Computed values

| Formula | Symmetry | Case | Functional | Remark | ⁵⁵Mn Fermi contact parameter [MHz] | ⁵⁵Mn dipolar HFC constant (A∥ − A_iso)/2 [MHz] |
|---|---|---|---|---|---|---|
| diamond cubic silicon | Fd-3m | manganese at an interstitial site (Mn_i), charge +2, spin 5/2, about Td symmetry, nucleus: Mn with 10 Si at 2.48 to 2.77 Å, part of the defect and with the most spin | r2SCAN on HSE06 geometries | transition-metal guests' couplings missed their lab check; the orbital term is left out, and may be large | -49.8 | 0.00 |